First-principles data

| formula | case | theory | remark | ¹⁷O QCC (C_Q) [MHz] |
|---|---|---|---|---|
| a-InGaZnO$_4$ (low density, 5.53 g/cc) | O atom (bonded to 2 In, 1 Ga and 1 Zn at 1.88 to 2.26 Å), defect-free, quenched sample 5 | LAK on r²SCAN geometries | such values missed their lab check; a learned potential made the glass; the sign means little, as η is near 1 | 2.86 |